First-principles data

With B3LYP-D4/C-PCM with no outer waters, we obtain for [Ti(C₃H₂O₄)₂(OH)₂]²⁻(aq) (octahedral, singlet, ligand bound by 4 carboxyl O; ligand, in any protonation state: malonate) an oxygen–hydrogen bond length for the most positive hydrogen of 0.969 Å, a ZPE of 352.1 kJ/mol and a coordination number of Ti of 6.